r2SCAN meta-GGA run on Al3Ir4Sc (space group #123) finished: absolute value of eQV_zz/h at the iridium nucleus = 62.5 MHz, highest nuclear quadrupole resonance frequency of iridium = 31.7 MHz
r²SCAN with HSE06 band edges run on α-Si3N4 (space group #159), rhenium on the silicon site, Wyckoff 6c, x = 0.08, y = 0.51, z = 0, in the chemical potential limit that most favors the defect finished: formation energy ΔEf with the Fermi level at the center of the bandgap = 4.25 eV
r²SCAN+rVV10 run on Pm-3m YZn(110) on Fm-3m MgO(100) finished: interfacial dipole = 1.95 eV
r2SCAN meta-GGA run on Au2AgCu2Pd2 (space group #12), 197Au Mössbauer spectrum finished: nuclear quadrupole splitting of Au = -0.62 mm/s, EFG Vzz (Au) = -5.76 ×10²¹ V/m², quadrupole asymmetry parameter for gold = 0.24